Ti4Co5Cu [P4/mmm, #123], (110) facet, film 8.4 angstroms in thickness | HSE (remark: doubtful: it includes the strain energy of another functional's geometry) | surface energy γ 1.98 J m-2
Sr2PtIn6 [P-3m1, #164], (0001) facet, film 12.6 angstroms in thickness | GGA-PBEsol | surface energy γ 0.82 J m-2
NiAu2Zn2 [C2/m, #12], (001) facet, film 15.9 angstroms in thickness | DFT-LDA (remark: doubtful: it includes the strain energy of another functional's geometry) | surface energy γ 1.49 J m-2
Ir3Pt [P4/mmm, #123], (110) facet, film 9.6 angstroms in thickness | DFT-LDA (remark: doubtful: it includes the strain energy of another functional's geometry) | surface energy γ 3.17 J m-2
MnCo4 [I4/m, #87], (110) facet, film 7.7 angstroms in thickness | HSE (remark: doubtful: it includes the strain energy of another functional's geometry) | surface energy γ 2.04 J m-2
Mg2Rh [I4/mmm, #139], (110) facet, film 11.2 angstroms in thickness | GGA-PBEsol | surface energy γ 1.47 J m-2
cassiterite (SnO2), (101) facet, film 13.3 angstroms in thickness | PBEsol+D3(BJ) (remark: doubtful: it includes the strain energy of another functional's geometry) | surface energy γ 2.00 J m-2
IrAsTe [P21/c, #14], (001) facet, film 12.4 angstroms in thickness | LAK (remark: doubtful: it includes the strain energy of another functional's geometry) | surface energy γ 0.79 J m-2